Calculated properties

OH-terminated a-WO3 (4.1 OH/nm²) as a model for tungsten native oxide, reaction [C4H12NSi]H* + MoO2Cl2 → [C4H12NSi]MoO2Cl* + HCl at a full inhibitor layer of bis(dimethylamino)dimethylsilane (bound by SiMe2(NMe2)2 + 2 H* → SiC4H13N* + C2H7N; 2.0 per nm²), 1.46 nm² supercell by ωB97M-V//r2SCAN+rVV10 (remark: not checked against measurements; a product has no bond to the surface, and might desorb; one patch of a glass that a learned potential made; other bonds change too; the reference layer relaxed to a lower form) => reaction energy from the separated reactants to the adsorbed products -0.47 eV, E(separated products) − E(separated reactants) -0.10 eV
β-Si3N4(0001) surface terminated with 6.0 OH nm⁻² and 6.0 NH nm⁻², reaction N-H* + Hf(NMe2)4 → N-Hf(NMe2)3* + HNMe2 (Hf(NMe2)4 = tetrakis(dimethylamido)hafnium) at a full inhibitor layer of bis(dimethylamino)dimethylsilane (bound by SiMe2(NMe2)2 + H* → SiC4H12N* + C2H7N; 2.0 per nm²), less one molecule per cell,, 1.50 nm² supercell by optB88-vdW//r2SCAN+rVV10 (remark: not checked against measurements; other bonds change too; the slab has a lower form) => reaction energy from the separated reactants to the adsorbed products -0.07 eV, E(separated products) − E(separated reactants) -0.51 eV
decomposition of surface-bound CH3NH to surface-bound CH3N and hydrogen adatom on Rh(111) by optB88-vdW//rev-vdW-DF2 (remark: not checked against measurements) => reaction energy for separately adsorbed reactants and products -0.45 eV
elementary step H2* → 2H* on the Mo(111) surface by rev-vdW-DF2 (remark: not checked against measurements) => reaction energy for separately adsorbed reactants and products -0.90 eV